A surface Ge atom (bonded to H and 2 Ge, and to Cl of the adsorbate; level with the adsorbate-free surface's top heavy atom) beside reacted Cl2 (split into Cl (on Ge) and Cl (on Si)) on H/Si0.5Ge0.5(100)-(2×1) with two H per dimer, one on each atom (θ = 0.82 nm⁻²) was studied in PBEsol ΔSCF on r2SCAN+rVV10 geometries (remark: one random arrangement of the alloy; a 3p hole stands in for the 3d one; other products may be lower), where its core-level Ge 3d5/2 binding energy (from the vacuum level of the adsorbate-free surface, calibrated to one measured line) equals 34.44 eV and its core-level Ge 3d5/2 binding-energy shift (relative to the substrate's own line) equals 0.75 eV. Within HSE06 ΔSCF on r2SCAN+rVV10 geometries, a surface Ge atom (bonded to 3 Ge, and to Al of the adsorbate; 0.2 Å below the adsorbate-free surface's top heavy atom; one of 2 alike) beside reacted AlMe2Cl (split into CH3AlCl (on Ge) and CH3 (on Ge)) on clean Ge(100)-p(2×2) with buckled dimers (θ = 0.78 nm⁻²) (remark: its lab check passed, but had no case like this; a 3p hole stands in for the 3d one; other products may be lower) is found to have a core-level Ge 3d5/2 binding energy (from the vacuum level of the adsorbate-free surface, calibrated to one measured line) of 33.28 eV and a core-level Ge 3d5/2 binding-energy shift (relative to the substrate's own line) of -0.54 eV. A Ge atom (bonded to 3 H, and to 3 Cu of the surface; one of 2 alike) of intact adsorbed Ge2H6 on bare Cu(111) (coverage 1.14 per nm²) was studied in PBEsol ΔSCF on r2SCAN+rVV10 geometries (remark: its lab check passed, but had no case like this; partly dissociated, with a bond stretched by over 18%; a 3p hole stands in for the 3d one; at best metastable, as a reacted form is lower), where its core-level Ge 3d5/2 binding energy (from the Fermi level, calibrated to one measured line) equals 29.47 eV.